Computed values

Formula	Case	Method	Length of the new Cl-As bond in the product [Å]	Length of the new H-As bond in the product [Å]
clean InAs(001)-β2(2×4)	reaction HCl(g) → Cl* + H* (dissociative adsorption) at the two atoms of one dimer (bare As and bare As), the dimer is a top one, 2.96 nm² cell	r2SCAN+rVV10	2.40	1.51